First-principles data

Crystal & Symmetry & Theory & Result \\
\hline
orthorhombic Nd$_{6}$N$_{3}$S$_{4}$Cl & Pnma & r2SCAN shifted to the HSE06 gap & n$_{∞}$ 2.50; ion-clamped dielectric constant 6.25; real part of the complex refractive index at 589 nm 2.74; long-wavelength birefringence 0.080; birefringence value (Δn) at λ = 589 nm 0.080; direct absorption edge (α = 1 μm⁻¹) 2.03 eV \\
monoclinic Ba$_{2}$Zn$_{2}$As$_{3}$ (barium zinc arsenide) & C2/m & r2SCAN+rVV10 & ⟨V$_{Bader}$⟩(Ba) 27.1 Å^3; ⟨V$_{Bader}$⟩(Zn) 16.3 Å^3; ⟨V$_{Bader}$⟩(As) 32.1 Å^3 \\
monoclinic CmSiS$_{3}$ & P2$_{1}$/c & DFT-r2SCAN & electron effective mass 26.00 mₑ \\
tetragonal Ca-In-Al compound CaIn$_{5}$Al & P4/mmm & DFT-r2SCAN & ratio of absorption cross-section to particle volume for a small sphere suspended in water at wavelengths of 400 to 700 nm 12 μm²/μm³; ratio of absorption cross-section to particle volume for a small sphere suspended in water at wavelengths of 700 to 1350 nm 2.1 μm²/μm³ \\
tetragonal La$_{2}$Pt$_{4}$ZnGe$_{3}$ (lanthanum platinum zinc germanide) & P-4m2 & DFT-r2SCAN & minimum Pt–Ge interatomic distance 2.47 Å; minimum Pt–Zn interatomic distance 2.54 Å; minimum La–Zn interatomic distance 3.32 Å \\
monoclinic MnCrSe$_{4}$ (manganese chromium selenide) & P2/m & r2SCAN+rVV10 & elastic tensor component C$_{11}$ 46.6 GPa; elastic tensor component C$_{12}$ 28.6 GPa; elastic tensor component C$_{13}$ 28.8 GPa; elastic tensor component C$_{22}$ 105 GPa; elastic tensor component C$_{23}$ 31.3 GPa; elastic tensor component C$_{33}$ 107 GPa \\
monoclinic Er$_{3}$ONS$_{2}$ & C2/m & DFT-r2SCAN & magnitude of the N quadrupole coupling constant 0.884 MHz; maximum nitrogen nuclear quadrupole resonance (NQR) frequency 0.749 MHz \\
orthorhombic KHg$_{2}$CoO$_{4}$ (potassium mercury cobalt oxide) & I222 & r2SCAN+U & magnitude of the spin contribution to the cobalt magnetic moment in the presence of SOC 2.83 Bohr magnetons; magnitude of the spin contribution to the oxygen magnetic moment in the presence of SOC 0.19 Bohr magnetons; total spin magnetic moment with spin-orbit coupling 4.00 μB per formula unit \\
tetragonal Sc-In-Al compound Sc$_{4}$In$_{3}$Al & P4/mmm & DFT-r2SCAN & density of states at the Fermi energy 0.54 per eV per atom \\
orthorhombic Mg-Zn-Ga compound Mg$_{2}$ZnGa$_{5}$ & Pbam & DFT-r2SCAN & elastic tensor component C$_{11}$ 83.6 GPa; elastic tensor component C$_{12}$ 56.0 GPa; elastic tensor component C$_{13}$ 41.8 GPa; elastic tensor component C$_{22}$ 84.8 GPa; elastic tensor component C$_{23}$ 43.1 GPa; elastic tensor component C$_{33}$ 95.2 GPa \\
hexagonal YMoGe$_{3}$ (yttrium molybdenum germanide) & P6$_{3}$/mmc & DFT-r2SCAN & Y-4d N(E$_{F}$) per eV per Y atom 0.17; Mo-4d N(E$_{F}$) per eV per Mo atom 0.81; Ge-4s N(E$_{F}$) per eV per Ge atom 0.014; Ge-4p N(E$_{F}$) per eV per Ge atom 0.12 \\
monoclinic CsCaMnBr$_{5}$ (cesium calcium manganese bromide) & C2/c & DFT-HSE06 & largest absolute integrated magnetization in any Mn atomic sphere 4.45 Bohr magnetons \\
monoclinic Na$_{3}$InS$_{3}$ (sodium indium sulfide) & C2/c & r2SCAN+rVV10 & Bader partial charge averaged over Na sites 0.85 e; Bader partial charge averaged over In sites 1.30 e; Bader partial charge averaged over S sites -1.29 e \\
tetragonal Ta-W compound Ta$_{5}$W$_{4}$ & I4/mmm & DFT-r2SCAN & ⟨V$_{Bader}$⟩(Ta) 15.8 Å^3; ⟨V$_{Bader}$⟩(W) 18.5 Å^3 \\
orthorhombic In-Sn compound InSn$_{4}$ & Immm & DFT-r2SCAN & In-5s N(E$_{F}$) per eV per In atom 0.12; In-5p N(E$_{F}$) per eV per In atom 0.25; Sn-5s N(E$_{F}$) per eV per Sn atom 0.075; Sn-5p N(E$_{F}$) per eV per Sn atom 0.36 \\
monoclinic V$_{2}$SeS$_{3}$ & Pm & r2SCAN+rVV10 & local magnetic moment on Se -0.14 Bohr magnetons \\
triclinic C$_{24}$H$_{34}$O$_{14}$ & P-1 & r2SCAN with spin–orbit coupling & SOC-induced valence-band spin splitting 0.00 meV; valence-band spin-splitting coefficient α 0.00 eV Å; conduction-band spin splitting 0.00 meV; spin-splitting parameter α of the conduction band 0.00 eV Å \\
trigonal PaVSiO$_{6}$ & P312 & DFT-r2SCAN & magnitude of the spin contribution to the vanadium magnetic moment in the presence of SOC 1.44 Bohr magnetons \\
rhombohedral Mg$_{2}$Co$_{3}$P (magnesium cobalt phosphide) & R-3m & DFT-r2SCAN & (ρλ)_max (worst transport axis) 33.9 ×10⁻¹⁶ Ω m²; transport spin polarization 67 % \\
monoclinic Ba-Pd-Ag compound Ba$_{5}$PdAg$_{2}$ & C2/c & DFT-r2SCAN & Ba-5d N(E$_{F}$) per eV per Ba atom 0.67; Pd-4d N(E$_{F}$) per eV per Pd atom 0.039; Ag-4d N(E$_{F}$) per eV per Ag atom 0.016 \\
NbV2Co9 & P4/mmm & DFT-r2SCAN & interband ε$_{2}$ averaged over 800–2500 nm 44 \\
triclinic C$_{2}$H$_{6}$MnO$_{6}$P$_{2}$ & P-1 & r2SCAN+rVV10 shifted to the HSE06 gap & n$_{∞}$ 1.63; ion-clamped dielectric constant 2.65; real part of the complex refractive index at 589 nm 1.64; long-wavelength birefringence 0.045; birefringence value (Δn) at λ = 589 nm 0.046; Abbe no. 75 \\
CuCrHfS4 & P2/m & r2SCAN shifted to the HSE06 gap & calculated optical absorption onset relative to E$_{g}$ 0.02 eV; direct absorption edge (α = 10 μm⁻¹) 1.78 eV; optical absorption coefficient for vertical transitions at a wavelength of 589 nm 18 per μm; ideal PCE at 0.5 μm absorber thickness (direct transitions only) 31.9 % \\
tetragonal Ca$_{2}$Ni$_{4}$Ga$_{3}$Ge (calcium nickel gallium germanide) & P-4m2 & DFT-r2SCAN & 3d-projected electron count per Ni site in the occupied bands 8.9; centroid of the occupied Ni 3d PDOS (E$_{F}$ = 0) -1.97 eV; 4s-projected electron count per Ga site in the occupied bands 1.4; centroid of the occupied Ga 4s PDOS (E$_{F}$ = 0) -6.68 eV; 4p-projected electron count per Ga site in the occupied bands 2.6; centroid of the occupied Ga 4p PDOS (E$_{F}$ = 0) -2.83 eV \\